We ran BEEF-vdW on MnP-type NiSi and found that its second-order elastic constant C33 is 222 GPa, its second-order elastic constant C44 is 104 GPa and its second-order elastic constant C66 is 123 GPa.